{"formula": "MgOSc3", "sg": "Cm, monoclinic", "xc": "r2SCAN", "plasma frequency ωp [eV]": 1.78, "Fermi-surface rms average of vF [×10⁵ m/s]": 1.81, "resistivity–mean free path product (ρλ) [×10⁻¹⁶ Ω m²]": 29.9, "ħω_p,min [eV]": 1.46, "ωp,max [eV]": 2.16, "resistivity–mean free path product along the best axis [×10⁻¹⁶ Ω m²]": 21.4}
{"formula": "Ga2IrLaPd", "sg": "P4/nmm, tetragonal", "xc": "r2SCAN", "La 5d contribution to N(EF) in states per eV per La atom": 0.99, "La 4f contribution to N(EF) in states per eV per La atom": 0.12, "Ir 5d contribution to N(EF) in states per eV per Ir atom": 0.61, "Pd 4d contribution to N(EF) in states per eV per Pd atom": 0.35, "Ga 4s contribution to N(EF) in states per eV per Ga atom": 0.068, "Ga 4p contribution to N(EF) in states per eV per Ga atom": 0.66}
{"formula": "F8In2Mn3", "sg": "C2/m, monoclinic", "xc": "r2SCAN+U+rVV10", "elastic stiffness constant C11 [GPa]": 17.7, "elastic stiffness constant C12 [GPa]": 12.9, "elastic stiffness constant C13 [GPa]": 16.1, "elastic stiffness constant C22 [GPa]": 54.5, "elastic stiffness constant C23 [GPa]": 19.0, "elastic stiffness constant C33 [GPa]": 48.3}
{"formula": "Y3PtAl3Ge2", "sg": "P-62m", "xc": "r2SCAN", "mean ε2 over 800–2500 nm (interband only, no Drude term)": 15}
{"formula": "BaF8La2", "sg": "P4/mmm, tetragonal", "xc": "r2SCAN", "La–F nearest-neighbor distance [Å]": 2.44, "Ba–F nearest-neighbor distance [Å]": 2.68}
{"formula": "HfN6Zr4", "sg": "Cmcm, orthorhombic", "xc": "r2SCAN", "imaginary dielectric function ε2 (interband only) at 0.5 eV": 30, "imaginary dielectric function ε2 (interband only) at 0.75 eV": 18, "imaginary dielectric function ε2 (interband only) at 1 eV": 18, "imaginary dielectric function ε2 (interband only) at 1.25 eV": 11, "imaginary dielectric function ε2 (interband only) at 1.5 eV": 4.7, "imaginary dielectric function ε2 (interband only) at 2 eV": 2.9}
{"formula": "IrNPtSr2", "sg": "P4/mmm, tetragonal", "xc": "r2SCAN", "D(EF) [per eV per atom]": 0.19}
{"formula": "KBiSn2F8", "sg": "P2/m", "xc": "r2SCAN+rVV10", "effective mass of electrons [m₀]": 1.20}
{"formula": "Br6ISTi3", "sg": "P3m1, trigonal", "xc": "r2SCAN+U+rVV10", "magnetization M [μ_B/atom]": 0.27}
{"formula": "NiPt5Rh2", "sg": "Fmmm, orthorhombic", "xc": "r2SCAN", "resistivity × MFP, worst axis [×10⁻¹⁶ Ω m²]": 7.75, "transport spin polarization Pt [%]": -8}
{"formula": "BaCaSn3", "sg": "P42/mmc", "xc": "r2SCAN", "volume-normalised absorption cross-section of a small spherical particle in water over 400–700 nm [μm²/μm³]": 16, "volume-normalised absorption cross-section of a small spherical particle in water over 700–1350 nm [μm²/μm³]": 6.5}
{"formula": "Sc2FeNiC", "sg": "P4/mmm", "xc": "r2SCAN", "CIE 1976 lightness": 74, "CIELAB red-green coordinate a*": -1, "colour coordinate b*": 0.00, "colour coordinate C* (CIELAB)": 1}
{"formula": "CrIr2Rh3", "sg": "P21/m, monoclinic", "xc": "r2SCAN", "magnetization M [μ_B/atom]": 0.17}
{"formula": "Li2AgSn2", "sg": "I41/amd", "xc": "r2SCAN", "lithium electric field gradient (Vzz) [×10²¹ V/m²]": 0.03, "silver electric field gradient (Vzz) [×10²¹ V/m²]": -1.25, "EFG asymmetry (Ag)": 0.00, "tin electric field gradient (Vzz) [×10²¹ V/m²]": 8.66, "EFG asymmetry (Sn)": 0.65}
{"formula": "Sc6C2O2N", "sg": "C2/m", "xc": "r2SCAN", "imaginary dielectric function ε2 (interband only) at 0.5 eV": 12, "imaginary dielectric function ε2 (interband only) at 0.75 eV": 9.6, "imaginary dielectric function ε2 (interband only) at 1 eV": 9.9, "imaginary dielectric function ε2 (interband only) at 1.25 eV": 6.5, "imaginary dielectric function ε2 (interband only) at 1.5 eV": 6.0, "imaginary dielectric function ε2 (interband only) at 2 eV": 6.5}
{"formula": "MnNaO4Pd", "sg": "Imma, orthorhombic", "xc": "HSE06", "calculated E_gap [eV]": 2.01}